Computed values

According to HSE06, lanthanum incorporated on the hafnium sublattice next to zirconium incorporated on the hafnium sublattice in monoclinic HfO2 in P2_1/c (remark: shallow levels aren't counted) has a highest thermodynamically stable charge state of 2 e and a most negative thermodynamically stable charge state of -1 e.